Simulation summary

With DFT-r2SCAN, we obtain for SbP3O9 (#20) an electron m* (∥ c) of 0.67 m₀, an electron mass parallel to the a-axis of 2.1 m₀ and an electron effective mass along the b axis of 3.0 m₀.
With DFT-r2SCAN, we obtain for Ca2Ir2B (#71) a magnitude of e²qQ/h at the B site of 2.05 MHz and a highest nuclear quadrupole resonance frequency of boron of 1.03 MHz.
With DFT-r2SCAN, we obtain for SrTiAsF (#129) a R at λ = 450 nm of 29 %, a R at λ = 550 nm of 30 %, a R at λ = 633 nm of 32 % and a R at λ = 650 nm of 30 %.
Calculations on NiPd14Te (Amm2) with DFT-r2SCAN yield a heat of formation of -0.03 eV/atom.
Calculations on Co2PtS4 (#227) with DFT-HSE06 yield a calculated electronic band gap of 0.00 eV.
With r2SCAN+rVV10, we obtain for Y8Si3Te4S (#166) a R at λ = 450 nm of 32 %, a R at λ = 550 nm of 33 %, a R at λ = 633 nm of 37 % and a R at λ = 650 nm of 38 %.
Calculations on RaPa(PO4)2 (#15) with DFT-r2SCAN yield a 6d orbital population per Pa atom (occupied states) of 1.4, an occupied Pa 6d band center relative to the valence band maximum of -7.02 eV, a 5f orbital population per Pa atom (occupied states) of 1.7, an occupied Pa 5f band center relative to the valence band maximum of -2.02 eV, a 3p orbital population per P atom (occupied states) of 1.0 and an occupied P 3p band center relative to the valence band maximum of -8.17 eV.
Calculations on Ti2CuSb3 (#115) with DFT-r2SCAN yield a mean atomic spin moment of titanium including its induced spin density of 0.26 Bohr magnetons.
With r2SCAN+rVV10 shifted to the HSE06 gap, we obtain for KAgMgS2 (#13) a refractive index at 589 nm nearly parallel to a* of 2.15, a principal refractive index at 589 nm (axis inclined 4° to c) of 2.21 and an index of refraction for b-polarized light (589 nm) of 2.22.
Calculations on Rb2U3HfO12 (#166) with DFT-r2SCAN yield a splitting of the top two valence bands of 0.10 eV.
With r2SCAN+U, we obtain for Sr3NiOs2O9 (#164) a total magnetic moment per atom of 0.00 μB/atom.
With DFT-r2SCAN, we obtain for Ni2IrCu2Zn2 (#12) an elastic constant C46 of 1.2 GPa.
Calculations on KNa2MnBr6 (#1) with r2SCAN+U+rVV10 shifted to the HSE06 gap yield a long-wavelength refractive index of 1.98, an ε∞ of 3.92, a n at 589 nm of 1.72, a long-wavelength birefringence of 0.356, a birefringence Δn at 589 nm of 0.565 and an E_onset (direct absorption, α = 1/μm) of 1.17 eV.
Calculations on Sr4PtZn3 (#25) with DFT-r2SCAN yield a width of the energy range where the principal components of Re ε differ in sign of 0.00 eV and an interband ε2 averaged over 800–2500 nm of 32.
Calculations on NiPd3 (I4/mmm) with DFT-r2SCAN yield a resistivity–mean free path product along the worst axis of 9.55 ×10⁻¹⁶ Ω m² and a charge-current spin polarization Pj of -6 %.
Calculations on AgTcH2F8 (P-1) with DFT-HSE06 yield a calculated electronic band gap of 1.72 eV.